Calculated properties

protolytic elimination of CH4 from AlH(CH3)2 + CH3SH to form AlH(CH3S)(CH3) in the gas phase; transition-state theory with Eckart tunneling on CCSD(T)//ωB97X-D3(BJ) (remark: the same calculation in ωB97M-V missed its lab check on rates); log10 rate constant (cm3 molecule-1 s-1, 100 °C, high-P limit) -17.4; log10 rate constant (cm3 molecule-1 s-1, 200 °C, high-P limit) -16.8; log10 rate constant (cm3 molecule-1 s-1, 300 °C, high-P limit) -16.4; log10 rate constant (cm3 molecule-1 s-1, 400 °C, high-P limit) -16.0
reaction Hf(N(CH3)2)4(g) + SiH2Cl2(g) → Hf(N(CH3)2)3(SiHCl2)(g) + HN(CH3)2(g); transition-state theory with Eckart tunneling on r²SCAN-D4//ωB97X-D3(BJ) (remark: not checked against measurements; part of the path wasn't followed, so the barrier may be higher); log10 rate constant (cm3 molecule-1 s-1, 100 °C, high-P limit) -23.7; log10 rate constant (cm3 molecule-1 s-1, 200 °C, high-P limit) -22.1; log10 rate constant (cm3 molecule-1 s-1, 300 °C, high-P limit) -21.0; log10 rate constant (cm3 molecule-1 s-1, 400 °C, high-P limit) -20.2
gas-phase metathesis MoF5 + Al(N(CH3)2)3 → Mo(N(CH3)2)F4 + Al(N(CH3)2)2F; transition-state theory with Eckart tunneling on PW6B95-D3(BJ)//ωB97X-D3(BJ) (remark: not checked against measurements; in ωB97M-V at 300 °C it's limited by collisions, so only an upper bound; a lower saddle may exist; overstated, as the saddle lies below the reactants; the pair may be trapped as a complex); log10 rate constant (cm3 molecule-1 s-1, 100 °C, high-P limit) -9.6; log10 rate constant (cm3 molecule-1 s-1, 200 °C, high-P limit) -9.6; log10 rate constant (cm3 molecule-1 s-1, 300 °C, high-P limit) -9.5; log10 rate constant (cm3 molecule-1 s-1, 400 °C, high-P limit) -9.5
gas-phase reaction Hf(MeCp)2(CH3)2 + SiF(OH)(OSiH3)2 → Hf(OSiF(OSiH3)2)(MeCp)2(CH3) + CH4, second reactant: a molecular model of a silanol beside a fluoride; surface modeled: silica; transition-state theory with Eckart tunneling on PW6B95-D3(BJ)//ωB97X-D3(BJ) (remark: not checked against measurements; overstated, as the saddle lies below the reactants); log10 rate constant (cm3 molecule-1 s-1, 100 °C, high-P limit) -17.3; log10 rate constant (cm3 molecule-1 s-1, 200 °C, high-P limit) -17.4; log10 rate constant (cm3 molecule-1 s-1, 300 °C, high-P limit) -17.5; log10 rate constant (cm3 molecule-1 s-1, 400 °C, high-P limit) -17.6